| compound | case | functional | remark | thermochemical threshold E_th(0 K) [eV] |
|---|---|---|---|---|
| the gas-phase dissociative electron attachment e⁻ + WCp(CO) → WCp⁻ + CO | - | r2SCAN-D4//ωB97X-D3(BJ) | not checked against measurements; a ground state's spin is unsure | 1.91 |
| reaction Si(OH)3(g) + e⁻ → Si(OH)2(g) + OH⁺(g) + 2e⁻ | - | ωB97M-V//ωB97X-D3(BJ) | not checked against measurements | 16.19 |
| gas-phase dissociative ionization e⁻ + HCOOMe → CH3OCO⁺ + H + 2 e⁻ | parent molecule: methyl formate | ωB97M-V//ωB97X-D3(BJ) | - | 11.53 |
| gas-phase DEA pathway from CF3CH2I to the fragment anion CH2I⁻ and its neutral counterpart CF3 | parent molecule: 1,1,1-trifluoro-2-iodoethane | B2GP-PLYP-D3(BJ)//ωB97X-D3(BJ) | not checked against measurements | 3.00 |
| electron-induced loss of a singly charged hydrogen cation from gas-phase P(O)H2 leaving neutral P(O)H and 2 free electrons | - | CCSD(T)//ωB97X-D3(BJ) | not checked against measurements | 15.60 |
| gas-phase dissociative electron attachment e⁻ + Ru(OMe)2 → Ru(OMe) + OCH3⁻ | - | PBE0-D3(BJ)//ωB97X-D3(BJ) | not checked against measurements | 2.00 |
| gas-phase ion-pair formation e⁻ + Mo(NtBu)2Br2 → Mo(NtBu)2Br⁺ + Br⁻ + e⁻ | - | B2GP-PLYP-D3(BJ)//ωB97X-D3(BJ) | not checked against measurements | 7.58 |
| gas-phase dissociative ionization e⁻ + InCpMe → InMe⁺ + Cp + 2 e⁻ | - | PBE0-D3(BJ)//ωB97X-D3(BJ) | not checked against measurements | 8.50 |
| loss of a neutral Zr atom on electron ionization of gaseous Zr(OH) to leave OH⁺ and 2 free electrons | - | B2GP-PLYP-D3(BJ)//ωB97X-D3(BJ) | not checked against measurements; spin-contaminated; an atom's spin-orbit lowering may be too small | 18.09 |
| gas-phase dissociative ionization e⁻ + GaMe2(CF3) → GaMe(CF3) + CH3⁺ + 2 e⁻ | - | PBE0-D3(BJ)//ωB97X-D3(BJ) | not checked against measurements | 13.16 |
| H atom elimination from AlHCl2 upon gas-phase electron capture to leave the AlCl2⁻ anion | - | PBE0-D3(BJ)//ωB97X-D3(BJ) | not checked against measurements | 1.13 |
| Cl atom elimination from RhCl4 upon gas-phase electron capture to leave the RhCl3⁻ anion | - | CCSD(T)//ωB97X-D3(BJ) | not checked against measurements; a large triples correction; a ground state's spin is unsure | -2.24 |
| gas-phase dissociative electron attachment e⁻ + AcOEt → OEt + CH3CO⁻ | parent molecule: ethyl acetate | PBE0-D3(BJ)//ωB97X-D3(BJ) | not checked against measurements; a structure keeps a stray imaginary mode | 3.81 |
| gas-phase dissociative ionization e⁻ + BCl3(PMe3) → BCl2(PMe3)⁺ + Cl + 2 e⁻ | - | r2SCAN-D4//ωB97X-D3(BJ) | not checked against measurements | 9.97 |
| gas-phase dissociative electron attachment e⁻ + ScH(vinyl)2 → Sc(vinyl)2 + H⁻ | - | ωB97M-V//ωB97X-D3(BJ) | not checked against measurements | 2.44 |
| electron-induced loss of a singly charged chlorine cation from gas-phase GeOCl leaving neutral GeO and 2 free electrons | - | ωB97M-V//ωB97X-D3(BJ) | not checked against measurements | 14.37 |
| the gas-phase dissociative electron attachment e⁻ + MoPhF5 → MoF5 + Ph⁻ | - | r2SCAN-D4//ωB97X-D3(BJ) | not checked against measurements | 0.80 |
| gas-phase dissociative ionization e⁻ + SiH2(SMe2) → SiH(SMe2)⁺ + H + 2 e⁻ | - | r2SCAN-D4//ωB97X-D3(BJ) | not checked against measurements | 9.59 |
| dissociative electron attachment to gas-phase CClBr2I yielding Cl⁻ and CBr2I | - | PBE0-D3(BJ)//ωB97X-D3(BJ) | not checked against measurements | -0.75 |
| gas-phase dissociative electron attachment e⁻ + WPhCl5 → WPhCl4⁻ + Cl | - | r2SCAN-D4//ωB97X-D3(BJ) | not checked against measurements | -0.69 |
| the gas-phase dissociative ionization e⁻ + RhF2(NH2) → RhF(NH2)⁺ + F + 2 e⁻ | - | r2SCAN-D4//ωB97X-D3(BJ) | not checked against measurements; a ground state's spin is unsure | 12.68 |
| gas-phase dissociative electron attachment e⁻ + SiCl2(NMe3) → SiCl2⁻ + NMe3 | - | r2SCAN-D4//ωB97X-D3(BJ) | not checked against measurements | -0.16 |
| gas-phase DEA pathway from Mg(CF3)Cl to the fragment anion CF3⁻ and its neutral counterpart MgCl | - | PBE0-D3(BJ)//ωB97X-D3(BJ) | not checked against measurements | 1.05 |
| gas-phase dissociative ionization e⁻ + ZrCl4(thf) → ZrCl3(thf) + Cl⁺ + 2 e⁻ | thf: tetrahydrofuran | PBE0-D3(BJ)//ωB97X-D3(BJ) | not checked against measurements | 17.67 |